Calculated properties

Formula & Functional & Shear modulus (Hill average) [GPa] & Young's modulus (Hill average) [GPa] & Poisson's ratio (Hill average) \\
\hline
3R-silver indium oxide & PET-OMAD-S (machine-learned potential) & 30.31 & 83.88 & 0.384 \\